Ca₄Mg₃H₁₄ (space group P-62m, hexagonal) by r²SCAN with independent particles and HSE06's gap, where absorption reaches 1 per μm (remark: by direct transitions alone, 0.27 eV above the indirect gap) => threshold energy hν for an absorption coefficient of 1 per micron 4.48 eV
(1 0 -3) Y₆Pt₂C surface (space group P2₁/c, monoclinic) by r2SCAN meta-GGA => surface energy per unit area 1.1 J/m²
Sr₆BiO₈ (space group Fm-3m, cubic) by r2SCAN meta-GGA => smallest principal value of ħω_p 1.23 eV, median-to-maximum ratio of the plasma frequencies along the three principal axes 1, flat-surface absorptance averaged over the solar spectrum 89 %, luminous transmittance in daylight (10 nm film) 92 %, plasmonic quality factor −ε_1/ε_2 at 633 nm 0.00, optical reflectance for 633 nm light 11 %
In₂Bi (space group P6₃/mmc, hexagonal) by r²SCAN+rVV10 => plasma frequency along the a axis 6.40 eV, unscreened plasma frequency along b 6.40 eV, intraband plasma frequency for c-axis polarisation 6.42 eV, maximum directional plasma frequency ω_p,max 6.42 eV
barium digermanate (space group Cmce, orthorhombic) by AMSET without the carriers' screening of phonons (r²SCAN's bands fitted to HSE06's, with spin-orbit coupling) => hole mobility at 600 K (AMSET) 1 cm² V⁻¹ s⁻¹, p-type PF_max (AMSET, 600 K) 1.3 μW/(cm K²), AMSET thermopower at 600 K for 10¹⁹ cm⁻³ hole doping 506 uV/K, dimensionless figure of merit at 600 K, optimized over hole concentration, for an assumed phonon thermal conductivity 0.07, AMSET-calculated p-type mobility at 600 K along the axis with the second-highest mobility 0.0 cm² V⁻¹ s⁻¹, hole POP scattering rate at 600 K (undoped crystal) 880.9 per ps
ScNi4Si2 (space group P42/mnm) by r2SCAN meta-GGA => formation energy per atom -0.7 eV/atom
Nd₂CoS (space group R-3m, rhombohedral) by r2SCAN meta-GGA => calculated density 6.47 g/cm³, ΔE vs. competing phases 222 meV atom⁻¹, DOS at the Fermi level 0.45 per eV per atom
(11-20) CdInSbTe surface (space group R3m, rhombohedral) by r²SCAN+rVV10 => ionization potential (IP) 5.1 eV
wurtz-stannite AgCd₂GaS₄ by r2SCAN meta-GGA => a-axis lattice thermal conductivity at room temperature (r2SCAN, phonon BTE) 1.95 W/(m K), lattice thermal conductivity along the b axis at room temperature (BTE, r2SCAN) 1.81 W/(m K), κ_ph ∥ c (300 K, BTE, r2SCAN) 2.03 W/(m K), MFP below which phonons contribute 50% of κ_lat at room temperature (r²SCAN, BTE) 85.1 nm, lattice contribution to the thermal conductivity at room temperature (directional average, single isotope per element, r2SCAN + BTE) 1.94 W/(m K), four-phonon scattering fraction for heat-carrying modes at room temperature from the Boltzmann transport equation with r2SCAN 24.9 %
Ti₄SiC₂ (space group Cmcm, orthorhombic) by r2SCAN meta-GGA => bulk modulus B_0 189 GPa
YCu₂ScTe₄ (space group P2/m, monoclinic) by PBE0 => magnetic moment per atom 0.0 Bohr magnetons per atom
spinel zinc indate (space group Fd-3m, cubic), gap: HSE06, wavelength: 532, thickness: 500 by an independent-particle absorption spectrum (r²SCAN, shifted to HSE06's gap) => computed offset of the absorption edge above E_g 0.47 eV, refractive index n (λ = 532 nm) 2.04, 532 nm birefringence 0.000
LaVN3 (space group P21/c), temperature: 900, bands: hse06, carriers: electrons, doping: 19 by perturbation theory (r²SCAN) => high-frequency dielectric constant used as input to AMSET 7.3
NaAuSb (space group F-43m) by the Boltzmann equation for a metal (on r²SCAN's electron-phonon coupling, with PBEsol's spin-orbit correction) => electron MFP at room temperature 6.01 nm, intrinsic (phonon-limited) resistivity ρ_e-ph at room temperature (r²SCAN plus SOC correction, if any) 23.96 μΩ·cm, line resistivity at 8 nm linewidth and 300 K (square cross-section, r2SCAN with any spin-orbit coupling correction) 38.1 μΩ·cm, Drude relaxation time at room temperature (r2SCAN, with any spin-orbit correction) 7.7 fs, r2SCAN electrical resistivity anisotropy ratio (max/min, including any SOC correction) 1.00, phonon-limited resistivity at room temperature along the most conductive direction (r2SCAN, with any spin-orbit correction) 23.96 μΩ·cm
Ruddlesden-Popper Ba2PbO4 (space group I4/mmm) by B3LYP => electronic contribution to the dielectric constant 4.36, lowest zone-center optical phonon frequency 64 1/cm, highest zone-centre vibrational frequency including the LO shift 596 1/cm
GeNb5Se8 (space group C2/m) by r2SCAN meta-GGA => magnetic moment per atom 0.0 Bohr magnetons per atom